First-principles data

Within rSCAN, the point defect Zn_Al (next to 9 Al and 3 Co) in Al10CoMo [No. 148] (doped with 2.5% zinc) is found to have a N(E) within ~0.4 eV of EF of 0.419 states/eV per atom.